First-principles data

* AlN(0001), with three F for every four top Al atoms, Al atom (bonded to 3 C, and to F of the surface) of intact adsorbed AlMe3, coverage 1.00 per nm²: HSE06 ΔSCF on r2SCAN+rVV10 geometries (remark: its lab check passed, but had no case like this; the slab has an unscreened polarization field; the slab's own field lowers the top's lines by roughly 0.55 eV against the substrate's; a bond of the surface opens) ΔBE(Al 2p3/2) vs. the substrate peak 0.77 eV
* bare, unpassivated amorphous Al2O3, surface Al atom (bonded to 4 O, and to P of the adsorbate; 1.2 Å below the adsorbate-free surface's top heavy atom) beside intact adsorbed PH3, coverage 0.90 per nm²: r2SCAN ΔSCF on r2SCAN+rVV10 geometries (remark: its lab check passed, but had no case like this; one small patch, and a learned potential made the glass) ΔBE(Al 2p3/2) vs. the substrate peak 0.21 eV, initial-state Al 2p3/2 chemical shift referenced to the substrate signal 0.22 eV, ΔBE_final(Al 2p3/2) vs. substrate peak -0.01 eV